At the rev-vdW-DF2 level, MoF/Mo(321) shows a shortest Mo_ads–Mo_surf distance of 2.55 angstrom and an intramolecular Mo–F bond length of the adsorbed species of 1.89 angstrom.